Calculated properties

When the reaction [C4H9N]H* + RuO4 → [C4H9N]ORuO2(OH)* at a full inhibitor layer of butylamine (bound by BuNH2 → C4H10N* + ½ H2; 6.1 per nm²) on bare Cu(111) slab (1.48 nm² surface unit cell, gas-phase pressure of 10 Pa) is calculated with transition-state theory on r2SCAN+rVV10 (remark: not checked against measurements; an unconfirmed saddle; with estimated vibrations), the log10 of the reverse rate constant in s⁻¹ (250 °C) is -2.9 and the log10 of the reaction probability per collision (250 °C) is -8.0.
We ran r2SCAN+rVV10 on TiO2 (anatase, 8 f.u.) with Ba on 1 of the Ti sites and 2 H in interstitial positions (lowest in energy of the configurations sampled, Cm structure relaxed to zero stress, undistorted anatase axes a ≤ b) (remark: not checked against measurements) and found that its lattice constant a is 3.797 Å, its lattice constant b is 3.804 Å, its lattice constant c is 10.659 Å, its volume per formula unit is 38.36 Å³ and its largest deviation of a cell angle from 90° is 4.7 degrees.
We ran r2SCAN+rVV10 on a single Mo adatom on monolayer 1T-HfS2 (remark: this method missed its lab check on metal adatoms) and found that its adsorption energy from the free atom (negative if bound) is -3.076 eV.
We ran HSE06 on r2SCAN geometries on an O atom (bonded to 1 In, 1 Ga and 2 Zn; 3.21 Å from the defect) at interstitial H (charge +1; as a hydroxyl; nearest metals Ga at 2.4 Å, Ga at 2.5 Å, Zn at 2.7 Å, Ga at 3.0 Å and Ga at 3.1 Å) in amorphous InGaZnO4 (remark: such values missed their lab check; a learned potential made the glass) and found that its quadrupole coupling C_Q of ¹⁷O is -3.09 MHz.